With r2SCAN+rVV10, we obtain for the reaction AlMe3 → C3H8Al* + H* (by C-H scission; AlMe3 = trimethylaluminium) at a full inhibitor layer of bis(dimethylamino)dimethylsilane (bound by SiMe2(NMe2)2 → SiC6H17N2* + ½ H2; 1.9 per nm²) on clean (0001) facet of Ru (1.57 nm² surface unit cell) (remark: an unconfirmed saddle; other bonds change too; the inhibitors move aside, over an unknown barrier) a reacting C–H bond distance at the saddle point of 1.51 Å, a reacting H–Ru bond distance at the saddle point of 1.62 Å and a reacting C–Ru bond distance at the saddle point of 3.39 Å.

With r2SCAN+rVV10, we obtain for the reaction HfCp(NMe2)3 → C11H22HfN3* + H* (by C-H scission; HfCp(NMe2)3 = (cyclopentadienyl)tris(dimethylamido)hafnium) at a full inhibitor layer of benzotriazole (bound by benzotriazole → C6H5N3*; 2.0 per nm²), less one molecule per cell, on bare W(110) (1.48 nm² cell) a reacting C–H bond distance at the saddle point of 1.45 Å, a reacting H–W bond distance at the saddle point of 1.84 Å and a reacting C–W bond distance at the saddle point of 2.27 Å.